Formula, System, Functional, Remark, Result
a free-standing (101) film of 8 cation layers cut from polar orthorhombic (Pca21) ZrO2, "polar axis c, with 2 H2O taken up on each face per 37 Å² cell", r2SCAN+rVV10, not checked against measurements, parent-crystal ΔE vs. bulk monoclinic (P21/c) 34.8 meV per cation
a free-standing (101) film of 8 cation layers cut from polar orthorhombic (Pca21) HfO2, "polar axis c, 1×2 cell, with 1 × (F⁻ added on the positive face and O replaced by F on the negative face) per 73 Å² cell", PBEsol on r2SCAN+rVV10 geometries, not checked against measurements, "parent-crystal ΔE vs. bulk monoclinic (P21/c) 60.0 meV per cation; difference in vacuum energy level, positively poled face minus negatively poled face -1.38 eV"
a free-standing (111) film of 3 cation layers cut from polar orthorhombic (Pca21) Hf0.5Zr0.5O2, "polar axis c, Hf and Zr in alternate planes, with 4 H2O taken up on each face per 45 Å² cell", r2SCAN on r2SCAN+rVV10 geometries, not checked against measurements, parent-crystal ΔE vs. bulk monoclinic (P21/c) 54.6 meV per cation